DFT results

ordered W0.6Mo0.4(010) slab (Fmmm, no. 69), 6.7-Å-thick slab / EAM (force field) / surface energy 2.4 J/m2